DFT results

Within PBEsol, LuRhCo [Imma] (-1.5% biaxial strain parallel to (001)) is found to have a d_max from Rh to its first coordination shell of 3.049 Å and an out-of-plane strain normal to (001) of 1.726 %.